DFT results

formula; space group; system; theory; remark; result; measured
ZrMgN2; #166; +2% (0001) biaxial strain, out-of-plane dimension fixed; DFT (PBEsol); -; "energy relative to the unstrained structure 14.08 meV per atom; direction-averaged in-plane stress σip (positive for tension) 9.835 GPa"; -
TaHf2CN; #160; -; DFT (PBEsol); -; "elastic modulus C33 451.7 GPa; elastic modulus C44 144.4 GPa; direction-averaged Drude plasma frequency 3.019 eV; unscreened plasma energy in the basal plane 2.763 eV; bare c-axis plasma frequency ωp,c 3.475 eV; ρ0λ averaged over transport directions 25.64 10⁻¹⁶ Ω m²"; -
ZrCoNiSi2; I-4m2; -; OFR2; -; volume per atom 13.4 Å^3/atom; -
SnTl2HgI4; #12; -; DFT (r2SCAN); -; "average high-frequency dielectric constant 6.585; static refractive index n(0) averaged over directions 2.566"; -
Ga2ZnSe2Te2; #1; -; hybrid DFT (HSE06); -; calculated bandgap 2.02 eV; -
Sn4PdCo2; #166; -; BLYP; -; volume per atom 20.9 Å^3/atom; -
Ag3Ti; #139; -; hybrid DFT (HSE06); -; calculated bandgap 0.00 eV; -
RhV2C; #166; -; DFT (PBEsol); -; formation enthalpy -0.53 eV/atom; -
Ag2CdGeS4; I-42m; +1% uniaxial strain along [100]; hybrid DFT (HSE06); -; "unit cell dimension c 11.74 Å; D_calc 4.713 g cm⁻³; average nearest-neighbour interatomic distance 2.358 Å; distance from sulfur to the closest atom in its first coordination shell 2.234 Å; longest S bond length in the first coordination shell 2.573 Å; average strain perpendicular to the loading direction -0.413 %"; unstrained Ag2CdGeS4 (orthorhombic): density 4.827 g/cm³ (calculated from X-ray cell)
KMg2Cd2Sb3; R-3m; -; DFT (r2SCAN); without LO-TO splitting; ω_max(Γ) 297 cm⁻¹; -
IrSbTe; #198; -; hybrid DFT (HSE06); -; calculated minimum vertical band gap 1.668 eV; -
TiCdN2; #166; at the lattice parameters of CdHfN2; hybrid DFT (HSE06); -; calculated bandgap 1.73 eV; -
Nb3TaCN3; #99; -; PBEsol+DMFT; -; "long-time d-shell moment in the paramagnet (maximum over sites) 0.096 μ_B; largest instantaneous d-electron local moment 1.633 μ_B; quasiparticle mass renormalisation 1.071"; -
WMoPtAl; F-43m; -; MACE-MPA-0 (machine-learned potential); -; volume per atom 14.9 Å^3/atom; -
Ca2Pd3Al; R-3m; -; MS-B86bl; -; formation enthalpy -0.78 eV/atom; -
MoRu3Al2; P4/mmm; -; SevenNet-l3i5 (machine-learned potential); -; B0 178 GPa; -
Sc6Al2CN; Fm-3m; -; PET-OMAD-S (machine-learned potential); -; volume per atom 17.3 Å^3/atom; -
AlNi2Mg; #123; -; DFT (r2SCAN); -; formation enthalpy -0.41 eV/atom; -
FeMn; #123; -; TM; -; near-Fermi-level density of states (DOS, window half-width ≈ 0.4 eV) 1.536 states/eV per atom; -
monoclinic hafnium oxide; #14; -; DFT (r2SCAN); -; "distance from oxygen to the closest atom in its first coordination shell 2.034 Å; longest O bond length in the first coordination shell 2.237 Å"; -
AlLiNaKH6; #216; -; RPA@r2SCAN; -; formation enthalpy -0.34 eV/atom; -
Hg4MgS4Te; Imm2; -; optB86b-vdW; doubtful: it includes the strain energy of another functional's geometry; formation enthalpy -0.42 eV/atom; -
HfZr2SiO8; I-42m; -; DFT (PBEsol); -; formation enthalpy -3.34 eV/atom; -
In6Ir; #123; -; HISS; -; calculated bandgap 0.00 eV; -